First-principles data

Calculations on free-standing monolayer h-BN hosting Cd at one B site beside one missing N atom with r2SCAN+rVV10 + spin-orbit coupling (remark: the electrons may not be bound; such values missed their lab check) yield a transition level above valence band (-1/-2) of 6.00 eV and a transition level relative to the vacuum level (-1/-2) of -0.04 eV.
With HISS, we obtain for the titanium–hydrogen complex (Ti_Si–H_i) in beta-Si3N4 (net spin 1 μB at charge 0 and 0 μB at charge -1, in a metastable form at charge 0) (remark: this method missed its lab check) a transition level above valence band (0/-1) of 2.84 eV and a transition level below conduction band (0/-1) of 3.78 eV.
With DD-r2SCAN, we obtain for the boron–sulfur complex (B_Si–S_Si) in diamond cubic Si (net spin 0 μB at charge +1 and 1 μB at charge 0) a transition level above valence band (+1/0) of 0.76 eV and a transition level below conduction band (+1/0) of 0.38 eV.
With DD-RSH-CAM, we obtain for S on O's site in ZrSiO4 (I41/amd) a transition level above valence band (+4/+2) of 2.50 eV, a transition level below conduction band (+4/+2) of 5.50 eV, a transition level above valence band (+2/0) of 2.75 eV and a transition level below conduction band (+2/0) of 5.25 eV.